When the Cu-Au-Zn compound CuAu4Zn5 (P4/mmm) is calculated with r²SCAN, the Fermi-level DOS projected onto Cu 3d orbitals (per eV per Cu atom) is 0.065, the Fermi-level DOS projected onto Au 5d orbitals (per eV per Au atom) is 0.054 and the Fermi-level DOS projected onto Zn 3d orbitals (per eV per Zn atom) is 0.005.
When GeInTe3 (R-3) is calculated with GW (G0W0 from r2SCAN), the calculated E_g (direct) is 1.34 eV, the quasiparticle renormalization factor Z at the VBM is 0.76, the renormalisation factor Z at the conduction-band minimum is 0.78, the calculated energy gap including spin-orbit interaction is 1.06 eV and the calculated spin-orbit-corrected direct band-gap energy is 1.12 eV.
When the La-Pd-Ga compound La2PdGa2 (C2/m) is calculated with r²SCAN, the calculated band gap is 0.00 eV.
We ran r2SCAN+U+rVV10 on CdMnCl4 (R-3m) and found that its average spin moment per Mn atom including induced moments is 5 μB.